| crystal | method | volume added by the dopant [Å³] | energy left once the dopant is taken out [eV] | volume change left once the dopant is taken out, in size [Å³] |
|---|---|---|---|---|
| Sn substituting for Si in plane 3 (site 3, 4 Si neighbors) at the a-Ni0.50Si0.50/Si interface, sample 2 | r²SCAN | 7.60 | 0.00092 | 0.014 |
| S for Ge in plane 4 (site 6, with 1 Ge and 3 Si as neighbours) at a contact of amorphous Ti0.50(Si,Ge)0.50 on Si0.5Ge0.5, wide sample 3 | r²SCAN | -0.346 | 0.00034 | 0.26 |
| B at void site 1 (no neighbors) in the film of an a-Ti0.50(Si,Ge)0.50/Si0.5Ge0.5 contact (wide sample 8) | r²SCAN | 6.76 | 0.00098 | 0.090 |
| C substituting for Si in plane 1 (site 1, 4 Si neighbors) at the a-Ni0.50Si0.50/Si interface, sample 3 | r²SCAN | -17.7 | 0.00025 | 0.065 |